Relaxed structures from a DFT study of the reaction Zr-O + HCl → Zr-Cl + H-O of one molecule with one Zr-O bond in amorphous Zr2Al2O7

They can include metastable forms, forms that only their symmetry keeps from distorting, and reference structures, such as a clean host or a free molecule. Many lattices were held, and may come from another functional. Learned potentials proposed many of the starting structures, and made any amorphous part.

A cell of the film after the reaction (20 Al, 1 Cl, 1 H, 70 O and 20 Zr atoms), relaxed in r2SCAN+rVV10:
112
Lattice="10.7148 -0.112 -0.1172 -0.1106 10.9551 0.1812 -0.1167 0.1838 10.5795" pbc="T T T"
O 9.461 2.374 0.023
O 4.946 0.779 0.098
O 8.862 7.205 0.104
O 7.837 10.597 0.099
Zr 9.897 0.249 0.402
O 1.469 7.584 0.399
O 6.949 5.333 0.578
O 9.499 4.94 0.807
Zr 3.036 0.272 0.946
O 3.671 8.974 0.949
O 0.888 3.194 1.309
O 2.717 5.236 1.321
Al 5.369 5.023 1.352
Al 8.296 6.159 1.526
O 7.597 2.944 1.571
O 4.771 6.63 1.623
O 0.967 10.769 1.561
Zr 5.601 8.467 1.816
O 9.441 9.51 1.867
Zr 2.779 7.196 1.993
Zr 9.639 3.268 2.096
O 9.908 1.188 2.246
O 3.261 2.233 2.297
O 7.411 7.494 2.447
Cl 10.482 6.966 2.573
Zr 2.17 3.85 2.733
Al 0.421 9.505 2.672
O 5.278 4.187 2.877
O 6.484 9.877 2.886
O 8.184 5.008 3.071
O 3.314 10.835 3.127
O 1.886 8.68 3.199
Zr 6.823 3.157 3.446
O 5.755 1.412 3.517
O 0.232 4.325 3.5
Zr 8.395 8.986 3.535
O 4.302 8.056 3.621
Al 3.979 1.396 3.682
H 1.288 6.124 3.757
Al 9.622 0.872 3.944
O 2.257 5.933 3.861
O 9.005 2.61 4.052
O 10.493 10.048 4.124
Al 3.162 9.439 4.197
Al 6.268 10.832 4.41
O 8.098 10.909 4.448
Al 8.223 5.9 4.568
O 1.931 2.925 4.68
O 9.005 7.459 4.849
O 6.539 6.096 5.124
O 4.67 10.021 5.058
O 7.046 8.922 5.221
O 3.828 1.49 5.449
Zr 0.017 3.549 5.356
Zr 5.37 7.799 5.442
O 10.612 1.117 5.455
O 6.869 3.388 5.551
O 9.364 5.156 5.725
Al 2.39 6.008 5.708
O 3.863 4.811 5.823
O 2.155 9.794 5.797
Al 0.458 10.451 5.884
O 6.462 0.584 5.963
O 1.081 7.296 6.083
O 3.477 7.398 6.183
Al 10.076 7.296 6.255
O 1.35 4.712 6.354
Zr 2.908 3.082 6.579
Zr 5.736 4.798 6.616
O 9.886 9.142 6.687
O 9.332 2.952 7.021
Al 2.262 8.394 7.015
Zr 7.575 9.892 6.99
Zr 4.434 10.944 6.979
O 5.571 9.111 7.079
Zr 7.221 2.143 7.221
Al 10.302 1.405 7.363
O 5.201 2.928 7.433
O 8.694 0.593 7.47
Al 9.09 4.811 7.463
O 5.65 6.581 7.52
O 1.146 2.511 7.658
O 0.711 10.947 7.67
O 9.662 6.585 7.842
O 3.387 1.298 7.951
O 7.392 4.423 7.998
O 3.5 9.205 8.244
O 6.09 0.242 8.276
Al -0.07 9.562 8.441
O 3.242 4.162 8.492
O 1.166 8.31 8.52
O 7.559 8.638 8.476
Al 1.817 0.959 8.758
Zr 5.284 8.04 8.785
O 9.671 4.513 9.103
O 0.058 1.301 9.375
Zr 4.386 2.689 9.391
O 6.726 2.378 9.465
O 3.582 7.066 9.594
O 1.268 5.278 9.743
Zr 10.467 6.559 9.823
O 9.76 9.598 9.759
Zr 0.509 3.345 9.905
Al 3.057 5.367 9.928
Al 2.491 8.725 9.861
O 2.089 10.497 9.948
Al 6.416 0.662 9.961
O 2.413 2.111 10.148
Zr 7.861 4.008 10.17
Al 8.081 8.975 10.16
O 6.225 8.672 10.527
O 4.528 4.371 10.556

A cell of the film after the reaction (20 Al, 1 Cl, 1 H, 70 O and 20 Zr atoms), relaxed in r2SCAN+rVV10:
112
Lattice="10.7148 -0.112 -0.1172 -0.1106 10.9551 0.1812 -0.1167 0.1838 10.5795" pbc="T T T"
O 9.472 2.4 0.063
O 8.832 7.23 0.131
O 7.841 10.617 0.126
O 4.931 0.783 0.153
O 1.381 7.706 0.445
Zr 9.895 0.271 0.463
O 6.948 5.348 0.602
H 0.783 8.459 0.632
O 9.482 4.97 0.797
Zr 3.028 0.259 1.001
O 3.656 9.019 0.996
O 0.891 3.265 1.324
O 2.679 5.292 1.303
Al 5.382 5.04 1.396
O 7.601 2.941 1.593
Al 8.289 6.186 1.558
O 0.952 10.693 1.591
O 4.763 6.632 1.707
Zr 5.548 8.491 1.828
O 9.418 9.55 1.935
Zr 9.652 3.297 2.12
O 9.965 1.219 2.295
O 3.247 2.296 2.348
Zr 2.797 7.099 2.296
O 7.384 7.51 2.47
Cl 10.484 6.996 2.61
Zr 2.165 3.936 2.805
Al 0.389 9.522 2.796
O 5.311 4.194 2.911
O 6.433 9.89 2.911
O 8.189 5.022 3.077
O 3.254 10.887 3.203
O 1.868 8.708 3.29
Zr 6.827 3.135 3.479
O 0.224 4.336 3.537
O 5.715 1.425 3.562
Zr 8.341 8.989 3.557
Al 3.932 1.456 3.739
O 4.279 8.096 3.665
O 2.504 5.836 3.851
Al 9.607 0.887 3.983
O 8.988 2.625 4.068
O 10.46 10.074 4.205
Al 3.139 9.485 4.266
Al 6.233 10.843 4.444
O 8.062 10.94 4.445
Al 8.203 5.909 4.577
O 1.924 2.926 4.73
O 8.965 7.472 4.878
O 6.517 6.104 5.142
O 4.649 10.034 5.111
O 7.014 8.951 5.244
Zr 0.009 3.561 5.378
O 10.585 1.136 5.505
O 3.821 1.511 5.515
Zr 5.349 7.801 5.487
O 6.839 3.371 5.59
Al 2.343 6.014 5.632
O 9.325 5.142 5.729
O 3.845 4.807 5.941
O 2.137 9.82 5.864
Al 0.439 10.475 5.949
O 6.447 0.588 6.004
O 1.052 7.308 6.088
O 3.449 7.403 6.183
Al 10.052 7.305 6.262
O 1.325 4.73 6.374
Zr 2.881 3.1 6.643
Zr 5.725 4.796 6.635
O 9.866 9.143 6.739
O 9.288 2.946 7.044
Al 2.238 8.378 7.037
Zr 7.567 9.9 7.015
Zr 4.41 10.955 7.029
O 5.571 9.117 7.117
Zr 7.185 2.139 7.268
Al 10.273 1.42 7.413
O 8.672 0.593 7.525
O 5.163 2.958 7.511
Al 9.038 4.778 7.454
O 5.632 6.589 7.544
O 1.11 2.525 7.716
O 0.678 10.962 7.723
O 9.581 6.568 7.829
O 3.359 1.303 8.008
O 7.358 4.418 8.036
O 6.063 0.253 8.319
O 3.509 9.206 8.273
O 1.171 8.312 8.545
O 7.562 8.658 8.512
Al -0.071 9.557 8.488
O 3.132 4.134 8.616
Al 1.792 0.955 8.811
Zr 5.29 8.043 8.812
O 9.644 4.496 9.097
O 0.041 1.308 9.432
O 6.709 2.374 9.512
Zr 4.349 2.702 9.463
O 3.55 7.103 9.66
O 1.221 5.356 9.778
Zr 10.314 6.453 9.774
O 9.787 9.582 9.834
Zr 0.539 3.364 9.936
Al 2.551 8.743 9.878
Al 6.396 0.662 10.005
Al 3.022 5.401 10.011
O 2.068 10.485 9.983
O 2.387 2.081 10.218
Zr 7.831 3.99 10.212
Al 8.07 9.005 10.195
O 4.529 4.403 10.597
O 6.213 8.698 10.553

A cell of the film with the gas or its products, at a minimum along the reaction's path (20 Al, 1 Cl, 1 H, 70 O and 20 Zr atoms), relaxed in r2SCAN+rVV10:
112
Lattice="10.6867 0.0143 -0.0203 0.0135 10.9245 -0.0034 -0.0197 -0.003 10.4677" pbc="T T T"
O 8.62 0.549 0.075
O 5.743 2.678 0.076
O 8.02 8.079 0.091
O 7.832 4.308 0.229
O 0.782 1.033 0.325
Zr 2.679 7.616 0.315
O 5.97 10.358 0.392
O 1.972 5.573 0.743
O 9.685 6.103 0.753
Al 9.583 4.265 0.93
Cl 10.378 9.608 0.944
O 3.041 3.025 1.35
O 5.105 4.714 1.487
Zr 5.437 6.659 1.672
Zr 6.764 3.304 1.827
O 7.821 9.751 1.919
Zr 9.015 0.791 2.016
Zr 2.036 1.316 1.968
O 8.895 2.896 2.004
O 1.374 7.556 1.992
Zr 8.919 7.668 2.045
O 4.018 8.154 1.951
O 7.021 1.282 2.216
Al 5.981 10.799 2.168
O 0.175 4.225 2.258
O 7.3 6.387 2.292
O 2.108 10.25 2.293
Al 0.898 5.859 2.433
O 4.279 0.432 2.733
Al 0.947 9.029 2.843
O 0.134 1.457 2.929
H 8.123 9.913 2.873
Zr 3.705 4.191 2.995
O 5.286 2.796 3.211
O 10.059 6.44 3.362
Al 10.305 3.116 3.483
O 4.612 6.076 3.477
O 10.034 8.925 3.485
Zr 3.744 9.408 3.531
O 5.877 9.667 3.555
O 7.25 4.339 3.738
O 2.086 5.33 3.74
O 2.57 2.414 3.759
O 7.867 7.883 4.009
O 8.403 10.759 4.083
Al 7.384 6.098 4.166
O 1.805 8.927 4.38
Zr 4.177 1.545 4.649
O 9.091 2.454 4.753
Al 6.313 3.313 4.846
Al 7.211 9.46 4.783
O 0.351 3.871 5.08
Al 4.482 6.633 5.141
Zr 9.787 7.683 5.109
Al 9.398 0.754 5.206
O 4.588 3.768 5.169
O 4.179 8.326 5.241
O 3.401 10.69 5.345
O 6.143 1.576 5.409
O 0.521 0.579 5.513
Al 1.657 5.243 5.511
O 6.17 6.348 5.521
O 8.597 5.936 5.629
Al 1.56 9.993 5.769
O 0.63 6.568 6.037
O 3.343 5.763 6.124
Zr 9.19 4.012 6.221
O 8.226 8.755 6.234
O 6.104 9.888 6.194
O 7.133 3.893 6.33
O 0.055 9.129 6.374
O 3.243 2.082 6.46
Zr 1.265 2.238 6.529
O 8.631 0.362 6.709
Al 4.235 9.53 6.714
Al 7.043 5.715 6.947
O 1.814 4.191 7.132
Zr 3.934 3.911 7.156
Zr 6.575 0.846 7.313
O 2.398 9.461 7.319
O 10.127 2.766 7.427
Al 6.752 8.642 7.444
Al 9.272 9.726 7.494
O 4.994 8.174 7.713
Zr 1.018 7.685 7.816
O 5.436 2.537 7.892
O 5.465 5.243 8.006
O 8.342 4.898 8.112
O 7.261 7.085 8.073
O 4.877 10.803 8.08
O 1.383 1.421 8.326
O 9.706 8.104 8.262
O 7.528 9.886 8.534
O 7.89 2.005 8.58
Al 4.542 6.719 8.567
O 10.385 10.615 8.631
O 0.171 5.953 8.701
O 2.737 6.57 8.736
Zr 6.819 3.598 8.968
Zr 9.963 1.619 9.173
O 3.329 3.745 9.192
Zr 8.918 6.614 9.29
Zr 1.681 10.592 9.437
Zr 1.495 4.675 9.478
O 1.213 8.495 9.656
Al 4.588 10.613 9.799
O 3.362 9.425 10.018
O 10.542 3.532 10.057
O 3.429 0.963 10.285
O 4.715 6.909 10.288
Al 3.975 2.647 10.383
Al 7.648 9.863 10.353

A cell of the film after the reaction (20 Al, 1 Cl, 1 H, 70 O and 20 Zr atoms), relaxed in r2SCAN+rVV10:
112
Lattice="10.6867 0.0143 -0.0203 0.0135 10.9245 -0.0034 -0.0197 -0.003 10.4677" pbc="T T T"
O 8.016 8.012 0.049
O 8.616 0.509 0.124
O 5.737 2.656 0.099
O 7.841 4.269 0.25
O 0.799 1.016 0.348
Zr 2.685 7.603 0.307
O 5.933 10.397 0.393
O 1.998 5.552 0.757
O 9.707 6.061 0.754
Cl 10.383 9.577 0.933
Al 9.591 4.222 0.954
O 3.022 2.987 1.344
O 5.098 4.7 1.459
Zr 5.444 6.635 1.656
Zr 6.785 3.312 1.843
O 7.895 9.639 1.82
Zr 1.994 1.31 2.011
O 1.372 7.532 1.991
Zr 8.949 7.645 2.036
O 4.029 8.145 1.958
Al 5.749 0.102 2.09
Zr 8.959 0.655 2.137
O 8.899 2.856 2.054
O 6.996 1.284 2.216
O 2.098 10.218 2.247
O 0.193 4.19 2.274
O 7.305 6.377 2.285
Al 0.892 5.837 2.435
H 7.115 9.468 2.427
O 4.147 0.498 2.738
Al 0.945 9.009 2.831
O 0.106 1.406 2.975
Zr 3.682 4.185 2.966
O 5.263 2.799 3.217
O 10.052 6.42 3.369
O 5.953 9.763 3.375
Al 10.273 3.09 3.491
O 4.612 6.049 3.457
O 10.046 8.911 3.496
Zr 3.727 9.413 3.501
O 7.237 4.338 3.736
O 2.087 5.332 3.743
O 2.543 2.447 3.78
O 7.843 7.898 3.99
O 8.437 10.822 4.097
Al 7.382 6.102 4.164
O 1.827 8.946 4.363
Zr 4.142 1.588 4.694
Al 7.272 9.527 4.709
O 9.085 2.473 4.8
Al 6.31 3.317 4.857
O 0.349 3.867 5.1
Al 4.482 6.619 5.117
Zr 9.782 7.681 5.115
Al 9.421 0.778 5.244
O 4.587 3.77 5.194
O 4.229 8.328 5.162
O 3.427 10.69 5.333
O 6.132 1.577 5.403
O 0.542 0.585 5.547
Al 1.652 5.236 5.51
O 6.162 6.324 5.512
O 8.59 5.936 5.627
Al 1.568 9.989 5.772
O 0.627 6.565 6.032
O 3.336 5.779 6.121
O 6.128 9.885 6.121
Zr 9.205 4.02 6.25
O 8.255 8.776 6.209
O 7.141 3.885 6.336
O 0.072 9.126 6.374
O 3.234 2.083 6.493
Zr 1.25 2.243 6.582
O 8.643 0.364 6.736
Al 4.255 9.521 6.667
Al 7.035 5.699 6.944
O 1.814 4.199 7.148
Zr 3.931 3.925 7.174
Zr 6.587 0.839 7.298
O 2.429 9.418 7.283
Al 6.772 8.636 7.39
O 10.11 2.752 7.466
Al 9.285 9.716 7.501
O 5.011 8.161 7.657
Zr 1.037 7.675 7.809
O 5.434 2.531 7.897
O 5.465 5.242 8.014
O 7.28 7.083 8.034
O 4.891 10.782 8.025
O 8.33 4.882 8.13
O 9.721 8.086 8.245
O 1.382 1.411 8.36
O 7.512 9.866 8.533
O 7.872 1.98 8.61
Al 4.555 6.733 8.555
O 10.389 10.605 8.646
O 0.188 5.936 8.698
O 2.753 6.565 8.744
Zr 6.81 3.578 8.987
Zr 9.929 1.587 9.23
O 3.328 3.738 9.202
Zr 8.925 6.598 9.281
Zr 1.489 4.656 9.496
Zr 1.677 10.592 9.474
O 1.221 8.481 9.655
Al 4.588 10.592 9.736
O 3.373 9.403 9.993
O 10.55 3.5 10.08
O 3.448 0.943 10.239
O 4.737 6.933 10.275
Al 3.969 2.625 10.379
Al 7.628 9.829 10.373

A cell of the film after the reaction (20 Al, 1 Cl, 1 H, 70 O and 20 Zr atoms), relaxed in r2SCAN+rVV10:
112
Lattice="10.6867 0.0143 -0.0203 0.0135 10.9245 -0.0034 -0.0197 -0.003 10.4677" pbc="T T T"
O 8.603 0.435 0.063
O 5.634 2.507 0.126
Zr 1.595 4.387 0.227
O 5.877 10.385 0.208
O 7.732 4.066 0.331
Zr 2.695 7.794 0.337
O 0.391 0.873 0.649
O 1.134 6.294 0.57
O 9.259 6.072 0.747
Al 9.419 4.297 1.043
O 2.739 2.867 1.302
Zr 5.139 6.391 1.448
O 1.94 9.931 1.426
O 5.19 4.408 1.612
O 2.984 5.44 1.645
O 4.375 8.308 1.702
O 7.66 9.626 1.702
Zr 6.768 3.064 1.898
Zr 8.713 7.782 1.872
O 10.048 9.458 1.885
Zr 9.129 0.4 2.041
Al 6.15 10.521 2.001
O 6.995 6.582 2.069
Zr 1.934 1.094 2.182
O 7.085 1.083 2.227
O 8.931 2.996 2.209
O 0.329 4.448 2.247
Al 1.333 6.066 2.543
O 2.126 7.706 2.476
Al 0.833 8.896 2.596
O 3.801 0.317 2.791
Zr 3.709 4.109 3.087
O 0.098 1.429 3.156
O 10.483 7.277 3.218
O 5.275 2.616 3.313
Zr 3.631 9.22 3.379
Al 10.205 3.161 3.495
O 5.784 9.747 3.543
O 4.875 6.1 3.586
O 7.123 4.427 3.718
O 2.579 2.418 3.803
Al 6.781 6.198 3.877
O 7.914 7.793 3.923
O 1.529 9.768 3.927
O 2.267 5.406 4.032
O 8.648 10.587 4.063
Al 7.239 9.496 4.646
Zr 4.14 1.413 4.68
O 9.018 2.452 4.835
Al 6.271 3.319 4.855
O 10.679 4.228 4.915
O 3.899 8.217 5.127
Al 9.462 0.778 5.188
O 4.558 3.865 5.205
Al 4.454 6.573 5.261
Zr 9.651 7.553 5.253
O 3.401 10.576 5.306
O 6.097 1.599 5.464
Al 1.387 5.181 5.502
O 6.215 6.48 5.604
Al 1.518 10.14 5.639
O 0.548 0.739 5.716
O 8.735 5.945 5.98
O 0.8 6.758 6.006
O 10.668 9.231 6.133
O 6.07 9.852 6.068
O 8.174 8.748 6.151
O 7.077 3.922 6.326
Zr 9.12 3.916 6.316
O 3.309 1.917 6.543
O 8.579 0.358 6.63
Al 4.197 9.524 6.617
O 1.956 4.061 6.721
O 3.722 5.907 6.693
Zr 1.357 2.117 6.953
Al 7.043 5.679 6.993
Zr 4.004 3.836 7.189
O 2.314 9.473 7.152
Zr 6.557 0.807 7.291
Al 6.697 8.621 7.317
Al 9.203 9.769 7.432
O 10.143 2.724 7.519
O 4.962 8.19 7.598
Zr 1.024 8.002 7.731
O 4.828 10.788 7.944
O 5.364 2.475 7.983
O 9.703 8.013 7.996
O 5.546 5.129 8.142
O 7.204 7.108 8.082
O 8.218 4.844 8.271
Al 4.466 6.655 8.281
O 7.479 9.88 8.416
Cl 0.274 5.41 8.452
H 2.267 5.974 8.514
O 7.85 1.964 8.567
O 10.335 10.605 8.607
O 2.633 6.865 8.663
O 1.323 1.476 8.782
Zr 6.735 3.532 9.08
Zr 8.832 6.653 9.226
Zr 9.854 1.607 9.317
O 3.127 3.809 9.339
Al 4.48 10.58 9.639
O 0.976 8.553 9.729
O 3.295 9.335 9.682
Zr 1.487 10.541 9.833
O 4.556 6.792 10.068
O 3.337 0.856 10.285
O 10.455 3.429 10.336
O 8.226 8.221 10.33
Al 7.573 9.892 10.251
Al 3.873 2.528 10.377

A cell of the film after the gas was taken out (20 Al, 70 O and 20 Zr atoms), relaxed in r2SCAN+rVV10:
110
Lattice="10.6867 0.0143 -0.0203 0.0135 10.9245 -0.0034 -0.0197 -0.003 10.4677" pbc="T T T"
Al 3.919 2.649 0.02
O 8.647 0.414 0.116
O 5.683 2.621 0.188
Zr 2.71 7.7 0.273
O 5.896 10.377 0.28
O 7.781 4.237 0.396
O 0.464 0.968 0.593
O 9.628 6.129 0.792
O 1.927 5.574 0.862
Al 9.535 4.289 1.073
O 2.896 2.982 1.442
O 4.943 4.616 1.529
Zr 5.353 6.539 1.469
O 2.014 10.138 1.545
O 7.692 9.64 1.75
Zr 6.794 3.125 1.906
Zr 8.82 7.806 1.94
O 4.169 8.15 1.88
Al 6.217 10.572 2.043
Zr 9.113 0.483 2.089
Zr 2.005 1.281 2.146
O 8.938 2.8 2.095
O 7.192 6.499 2.118
O 1.625 7.585 2.063
O 10.075 9.508 2.061
O 7.062 1.149 2.271
O 10.686 4.45 2.492
Al 0.954 5.972 2.521
Al 0.971 9.104 2.524
O 3.827 0.409 2.897
Zr 3.702 4.133 3.104
O 0.152 1.418 3.156
O 5.276 2.711 3.292
O 10.283 7.027 3.372
Zr 3.734 9.342 3.491
Al 10.17 3.093 3.552
O 4.94 6.108 3.594
O 5.813 9.789 3.571
O 7.174 4.405 3.714
O 2.578 2.485 3.885
O 2.178 5.397 3.879
Al 6.901 6.192 3.935
O 7.88 7.852 3.974
O 1.653 9.438 4.076
O 8.613 10.625 4.11
Zr 4.146 1.469 4.741
Al 7.262 9.498 4.716
O 8.99 2.43 4.845
Al 6.289 3.33 4.871
O 0.203 3.908 5.135
Al 9.467 0.752 5.238
O 4.556 3.872 5.2
O 4.05 8.268 5.158
Al 4.566 6.622 5.286
Zr 9.678 7.553 5.292
O 3.41 10.622 5.416
O 6.105 1.61 5.478
Al 1.472 5.138 5.522
O 6.29 6.457 5.632
O 0.569 0.664 5.703
Al 1.542 10.024 5.746
O 8.781 5.89 5.948
O 0.789 6.66 6.034
O 6.098 9.865 6.14
O 8.2 8.757 6.211
O 0.002 9.171 6.232
O 7.089 3.929 6.342
Zr 9.142 3.909 6.361
O 3.304 2.013 6.568
O 3.73 5.938 6.65
O 8.63 0.372 6.714
Al 4.218 9.509 6.71
Zr 1.329 2.178 6.834
O 1.938 4.192 6.993
Al 7.087 5.686 7.043
Zr 4.05 3.86 7.231
O 2.374 9.277 7.201
Zr 6.588 0.807 7.341
Al 6.744 8.604 7.4
Al 9.273 9.748 7.486
O 10.196 2.807 7.61
O 5.002 8.153 7.657
Zr 1.052 7.731 7.836
O 5.453 2.492 7.997
O 4.846 10.804 8.016
O 7.313 7.091 8.113
O 9.746 8.061 8.094
O 5.57 5.157 8.161
O 8.301 4.814 8.264
Al 4.388 6.637 8.333
O 7.501 9.881 8.485
O 1.375 1.426 8.639
O 7.891 1.979 8.648
O 0.167 5.897 8.667
O 10.366 10.606 8.688
O 2.597 6.623 8.848
Zr 6.794 3.569 9.109
Zr 9.917 1.607 9.344
O 3.273 3.744 9.251
Zr 8.989 6.598 9.258
Zr 1.46 4.704 9.617
Al 4.498 10.652 9.72
O 1.023 8.519 9.845
O 3.331 9.39 9.814
Zr 1.528 10.552 9.839
O 4.666 6.858 10.117
O 10.543 3.566 10.237
Al 7.625 9.853 10.309
O 3.371 0.958 10.36
O 8.272 8.168 10.412

A cell of the film after the reaction (20 Al, 1 Cl, 1 H, 70 O and 20 Zr atoms), relaxed in r2SCAN+rVV10:
112
Lattice="10.9056 -0.0565 -0.1702 -0.058 10.5838 0.0321 -0.1712 0.032 10.5591" pbc="T T T"
Al 7.301 2.47 0.103
O 3.38 5.027 0.146
Zr 3.986 7.05 0.132
Zr 9.919 5.453 0.243
Al 2.268 9.563 0.159
O 5.918 6.338 0.293
O 6.128 3.704 0.484
O 0.613 4.074 0.639
O 4.034 9.098 0.715
O 8.627 7.062 0.884
O 9.155 -0.02 1.056
O 2.31 6.944 1.317
Zr 6.901 10.087 1.252
Zr 10.435 2.522 1.374
Zr 4.789 2.152 1.456
Al 6.06 5.101 1.633
O 7.372 1.727 1.744
O 3.139 0.99 1.78
Zr 2.087 4.942 1.792
O 9.282 4.064 2.044
O 1.993 9.451 1.994
O 6.399 8.292 2.09
O 5.38 0.281 2.287
O 3.298 3.375 2.362
O 4.637 5.855 2.408
O 0.148 6.044 2.415
Al 3.783 9.859 2.448
O 0.347 0.885 2.456
Zr 8.356 7.696 2.754
Zr 1.203 7.866 2.776
Al 9.704 10.47 2.817
O 5.74 3.471 2.938
O 7.102 5.911 2.928
O 10.298 8.739 2.918
O 0.785 3.398 3.134
O 8.006 9.822 3.158
Zr 2.062 1.579 3.409
Al 5.461 7.209 3.361
Zr 7.462 2.439 3.601
O 4.092 8.379 3.572
O 9.38 1.485 3.769
Zr 10.336 4.687 3.832
O 2.569 5.63 3.793
O 3.299 0.06 4.2
Zr 4.199 4.316 4.173
O 9.268 6.658 4.343
O 8.338 4.031 4.409
O 6.869 7.8 4.552
O 6.635 1.079 4.752
O 3.264 2.588 4.755
O 1.636 8.089 4.774
O 5.331 5.923 4.978
Zr 7.511 5.776 5.117
O 0.944 0.847 5.239
Al 3.462 9.068 5.194
Zr 7.084 9.723 5.171
Al 10.36 1.694 5.268
O 0.57 5.915 5.366
Al 2.336 6.432 5.368
O 9.241 9.371 5.494
Zr 4.652 1.319 5.639
O 5.548 3.278 5.587
O -0.02 3.422 5.716
O 5.085 9.81 5.719
Zr 10.667 7.867 5.774
H 9.39 4.053 6.066
O 3.641 7.51 6.238
O 9.241 4.966 6.375
O 2.898 5.066 6.386
O 9.282 1.212 6.563
Al 1.694 0.517 6.835
O 2.397 9.512 6.757
O 6.823 5.059 6.962
O 3.252 1.326 7.184
Zr 0.81 4.776 7.236
Zr 4.899 5.955 7.179
O 7.37 9.744 7.218
Al 9.172 10.072 7.242
Al 6.169 3.282 7.29
Cl 8.69 7.237 7.293
O 5.682 1.562 7.496
O 0.858 6.893 7.528
O 10.717 9.111 7.511
O 0.67 1.524 7.896
Al 3.199 8.329 7.878
Al 8.409 4.824 7.99
O 7.77 3.101 8.067
O 4.855 4.151 8.224
O 6.204 7.215 8.282
Zr 9.628 2.142 8.438
Al 6.327 8.953 8.378
O 4.613 9.416 8.435
O 10.173 4.179 8.453
O 1.921 3.673 8.637
O 3.727 6.671 8.653
O 9.171 0.171 8.887
Zr 4.41 0.799 8.87
Al 0.495 8.06 9.014
Al 3.505 4.055 9.332
Al 1.67 1.96 9.357
O 2.243 8.333 9.398
O 2.454 0.349 9.538
O 8.072 5.546 9.556
O -0.136 6.739 9.969
Al 7.147 7.037 10.04
O 6.97 8.903 10.034
O 3.584 2.434 10.082
O 5.969 1.115 10.287
Al 10.078 10.51 10.341
O 0.155 1.602 10.353
O 8.818 2.687 10.357
O 0.296 9.298 10.42
